First-principles data

Q: What does HSE06 hybrid DFT give for a Cd-for-In substitution in barium zinc indium germanide (Ba2Zn4InGe3) [P-4m2] (1 in 4)?
A: The substitution energy E_sub is 0.35 eV.

Q: What does DFT (PBEsol) give for a Br-for-O substitution in Ba2OTe [P4/nmm] (1 in 8)?
A: The substitution energy E_sub is 2.89 eV.

Task: estimate the r2SCAN+rVV10 result for a Te-for-Ca substitution in fluorite calcium difluoride (1 in 8).
Answer: substitution energy E_sub 10.36 eV

Task: estimate the r2SCAN+D3(BJ)-ATM result for a Br-for-O substitution (site 5 of 5) in barium metatitanate [C2221] (1 in 18).
Answer: substitution energy E_sub 4.39 eV

Task: estimate the HSE06 hybrid DFT result for a S-for-O substitution (3-fold site) in lutetium bismuth oxide (LuBiO4) [C2/c] (1 in 16).
Answer: substitution energy E_sub 3.11 eV

Q: What does DFT (PBEsol) give for an Ir-for-Ru substitution (next to 3 Pt and 9 Ru) in Ru5Pt intermetallic [P-62m] (1 in 30)?
A: The substitution energy E_sub is 0.03 eV.

Task: estimate the r2SCAN meta-GGA result for an Au-for-Nb substitution in barium strontium niobium oxide (Ba3SrNb2O9) [P-3m1] (1 in 4) (remark: doubtful: two programs disagree under PBEsol).
Answer: substitution energy E_sub 10.87 eV

Task: estimate the vdW-DF-C09 result for a Ga-for-Pt substitution (site 7 of 7) in platinum nickel silicide (Pt7NiSi8) [Pm] (1 in 14) (remark: doubtful: it includes the strain energy of another functional's geometry).
Answer: substitution energy E_sub 2.85 eV

Task: estimate the r2SCAN+SOC result for an Al-for-Cd substitution (next to 2 S and 2 Se) in ZnCd5S4Se2 [Pmm2] (1 in 20) (remark: doubtful: it includes the strain energy of another functional's geometry).
Answer: substitution energy E_sub 0.15 eV

Q: What does HSE06 hybrid DFT give for Hf substituting for Al (site 1 of 2) in D022 NbAl3 [I4/mmm] (1 in 27)?
A: The substitution energy E_sub is 1.09 eV.

Task: estimate the DFT-LDA result for a B-for-C substitution (site 6 of 6) in GeSiC3 [Cm] (1 in 18) (remark: doubtful: it includes the strain energy of another functional's geometry).
Answer: substitution energy E_sub -2.31 eV

Task: estimate the r2SCAN+rVV10 result for a Si-for-C substitution (next to 6 Hf) in hafnium tantalum carbide (Hf2Ta4C5) [C2/m] (1 in 15) (remark: doubtful: it includes the strain energy of another functional's geometry).
Answer: substitution energy E_sub 1.77 eV

Q: What does r2SCAN meta-GGA give for Ni at a substitutional site in rhombohedral elemental antimony [R-3m] (1 in 32)?
A: The substitution energy E_sub is 1.27 eV.

Task: estimate the MS-PBEl result for a Fe-for-Cu substitution in stannite copper cadmium tin sulphide (1 in 8) (remark: doubtful: it includes the strain energy of another functional's geometry).
Answer: substitution energy E_sub 0.22 eV

Q: What does DFT (PBEsol) give for a Zn-for-Cd substitution (3-fold site) in potassium cadmium phosphide (KCd4P3) [R-3m] (1 in 16)?
A: The substitution energy E_sub is -0.18 eV.

Task: estimate the r2SCAN meta-GGA result for a Ga-for-Zn substitution in lanthanum zinc oxide (La3ZnO6) [Cmc21] (1 in 4).
Answer: substitution energy E_sub -3.26 eV